the asymmetric 35.4° grain boundary (1 -4 1)/(-11 -4 5) (Σ27) in CsCl-type RuAl was studied in r²SCAN, where its largest Voronoi-vertex distance to the nearest nucleus equals 2.19 angstrom.